Compound & Symmetry & Theory & Result \\
\hline
TlVO2(TeO3) & Pna21 & r²SCAN shifted to the HSE06 gap & refractive index at long wavelengths 2.26; electronic permittivity 5.09; refractive index at 589 nm 2.37; birefringence at long wavelengths 0.119; birefringence at 589 nm 0.137; Abbe number 14 \\
orthorhombic BaCaCuGe₂Si & Fmmm & r2SCAN meta-GGA & field gradient Vzz (Ba) 2.98 ×10²¹ V/m²; field gradient's asymmetry (Ba) 0.45; quadrupole coupling size (Ba) 17.0 MHz; highest NQR line (Ba) 8.78 MHz; field gradient Vzz (Ca) -0.38 ×10²¹ V/m²; field gradient's asymmetry (Ca) 0.27 \\
CsBeH3 & C2/m & r²SCAN shifted to the HSE06 gap & refractive index at 589 nm (at 19° from c) 1.65; refractive index at 589 nm (at 16° from a) 1.67; refractive index at 589 nm (along b) 1.70 \\
SrYAgS3 & Cmcm & r2SCAN meta-GGA & electron density of states mass 0.83 m_e; effective density of conduction states at 300 K 1.9e+19 per cm³; distance to the next conduction band 0.21 eV; hole mass 1.1 m_e; hole density of states mass 1.5 m_e; effective density of valence states at 300 K 4.8e+19 per cm³ \\